HSE06 hybrid DFT gives ScCrO3 [Pnma] a calculated direct gap E_g^dir of 4.34 eV.

r2SCAN+rVV10 predicts that the (1-11) face of SnPb7Te8 [#2] has a surface energy of 0.39 J m⁻².

r2SCAN meta-GGA gives the (111) surface of Fe8Ga [C2/m] a surface energy of 2.46 J m⁻².

r2SCAN+U predicts that the (31-1) face of TiHf2O6 [#15] has an ionisation energy of 7.16 eV.

r2SCAN+rVV10 predicts that CrGa2S4 [#12] has a shear modulus of 23 GPa and an elastic modulus (E) of 59 GPa.

r2SCAN meta-GGA gives AlNi6V3 [#11] a ΔH_f of -0.27 eV per atom.

r2SCAN+U+rVV10 gives Fe5Tm3O12 [#230] a ΔH_f of -2.62 eV per atom.

r2SCAN meta-GGA gives V2B3 [Cmcm] (no spin) a ΔH_f of -0.85 eV per atom. When V2B3 (Cmcm) is measured, the formation enthalpy is -82.5 kcal/mol (298 K).

r2SCAN meta-GGA predicts that Tl2Zr4C3 [#166] has a ρ of 8.87 g/cc, an atomization energy per atom of 6.27 eV per atom and a N(E_F) of 0.294 per eV per atom.

r2SCAN meta-GGA gives the (010) face of Al3GaO6 [#7] a surface energy of 3.14 J m⁻².

r2SCAN+rVV10 gives the (110) face of Cs4TeO5 [#79] a surface energy of 0.34 J m⁻².

r2SCAN meta-GGA predicts that ScHf2Ti6N9 [R-3m] has a magnetic moment per atom of 0.00 μ_B/atom.

r2SCAN+rVV10 gives Hg8GaGe2AsTe16 [P-4] a V/N of 32.5 Å³ per atom.

r2SCAN meta-GGA predicts that AgPt6Hf [#123] (remark: −1.09 eV on another face) has a ΔE_ads(OH) at the r²SCAN level of -0.12 eV.

r2SCAN, against HSE06's band edges gives the Cd_Ga defect in Ga2SiSe [#122] an ionisation energy of the defect's deepest level with respect to the closer band edge of 0.34 eV and a Cd acceptor level above the valence band maximum of 0.34 eV.

r2SCAN meta-GGA predicts that HgTi2N [#63] has a ΔH_f of -1.10 eV per atom.

r2SCAN+rVV10 gives PbSbTeSeI [#166] a V/N of 33.7 Å³ per atom.

r2SCAN+rVV10 predicts that Hf5In12Sc13CsSe36 [#10] has a K_0 of 24 GPa.

r2SCAN meta-GGA gives the (001) face of SnNi2Co2Mn2Ge [#47] a surface energy of 1.92 J m⁻².

r2SCAN meta-GGA gives the (301) face of Pt2Ho3 [#127] a surface energy of 1.27 J m⁻².

r2SCAN+rVV10 gives the (001) face of SrBaTe2 [#123] a surface energy of 0.40 J m⁻².

HSE06 hybrid DFT gives PbCa2F6 [#174] a calculated direct gap E_g^dir of 5.14 eV.

HSE06 hybrid DFT predicts that Sn6TiO8 [#216] has a calculated band-gap energy of 2.57 eV.

r2SCAN+rVV10 gives Cd3K2Te4 [#62] a shear modulus of 11 GPa and an elastic modulus (E) of 27 GPa.